Simulation summary

Calculations on the dissociation of HfCl⁺ into Hf and Cl⁺ in the gas phase with ωB97M-V//ωB97X-D3(BJ) (remark: not checked against measurements; includes a large, rough spin-orbit shift; spin-contaminated; an atom's spin-orbit lowering may be too small) yield a fragmentation energy at 0 K of 11.08 eV.
Calculations on the gas-phase dissociation SnEt3Cl⁺ → SnEt3⁺ + Cl with ωB97M-V//ωB97X-D3(BJ) (remark: not checked against measurements) yield a fragmentation energy at 0 K of 1.97 eV.
With ωB97M-V//ωB97X-D3(BJ), we obtain for the gas-phase dissociation AlMeEt⁺ → AlMe⁺ + C2H5 (remark: not checked against measurements) a fragmentation energy at 0 K of 3.30 eV.
Calculations on the reaction Ru(O)H<sub>2</sub>⁺(g, rearranged) → Ru(O)H(g) + H⁺(g) with ωB97M-V//ωB97X-D3(BJ) (remark: not checked against measurements) yield a fragmentation energy at 0 K of 8.35 eV.
With ωB97M-V//ωB97X-D3(BJ), we obtain for the gas-phase dissociation AlMe3(PH3)⁺ → AlMe2(PH3)⁺ + CH3 (remark: not checked against measurements) a fragmentation energy at 0 K of 0.57 eV.
With ωB97M-V//ωB97X-D3(BJ), we obtain for the gas-phase dissociation nPrCHO⁺ → nPr + HCO⁺ (parent molecule: butanal) (remark: not checked against measurements) a fragmentation energy at 0 K of 2.03 eV.
Calculations on the gas-phase dissociation Mn(OH)⁻ → Mn + OH⁻ with ωB97M-V//ωB97X-D3(BJ) (remark: not checked against measurements) yield a fragmentation energy at 0 K of 2.50 eV.
Calculations on the gas-phase dissociation VO(OiPr)2⁻ → V(OiPr)2⁻ + O with ωB97M-V//ωB97X-D3(BJ) (remark: not checked against measurements) yield a fragmentation energy at 0 K of 6.71 eV.
Calculations on the dissociation of GaCl(NH<sub>2</sub>)<sub>2</sub>⁺ into GaCl(NH<sub>2</sub>)⁺ and NH<sub>2</sub> in the gas phase with ωB97M-V//ωB97X-D3(BJ) (remark: not checked against measurements) yield a fragmentation energy at 0 K of 1.85 eV.
Calculations on the gas-phase dissociation SnMe3(iPr)⁺ → SnMe3 + iPr⁺ with ωB97M-V//ωB97X-D3(BJ) (remark: not checked against measurements) yield a fragmentation energy at 0 K of 2.10 eV.
Calculations on SbH⁻(g) → Sb⁻(g) + H(g) with ωB97M-V//ωB97X-D3(BJ) (remark: not checked against measurements) yield a fragmentation energy at 0 K of 2.71 eV.
Calculations on the gas-phase dissociation Nb(NtBu)Cl2⁻ → NbCl2 + NtBu⁻ with ωB97M-V//ωB97X-D3(BJ) (remark: not checked against measurements; a ground state's spin is unsure) yield a fragmentation energy at 0 K of 6.68 eV.
With ωB97M-V//ωB97X-D3(BJ), we obtain for the gas-phase dissociation InMe2(O2CH)⁻ (rearranged) → InMe2⁻ + O2CH (remark: not checked against measurements) a fragmentation energy at 0 K of 3.85 eV.
Calculations on the gas-phase dissociation TeO2Br⁻ → TeO2⁻ + Br with ωB97M-V//ωB97X-D3(BJ) (remark: not checked against measurements) yield a fragmentation energy at 0 K of 2.82 eV.
Calculations on the gas-phase dissociation GeF3I⁺ → GeF3 + I⁺ with ωB97M-V//ωB97X-D3(BJ) (remark: not checked against measurements) yield a fragmentation energy at 0 K of 2.37 eV.
Calculations on the breakup of free CF<sub>3</sub>OCH<sub>3</sub>⁺ into the CH<sub>3</sub>⁺ fragment ion and its neutral partner CF<sub>3</sub>O (parent molecule: methyl trifluoromethyl ether) with ωB97M-V//ωB97X-D3(BJ) (remark: not checked against measurements) yield a fragmentation energy at 0 K of 2.51 eV.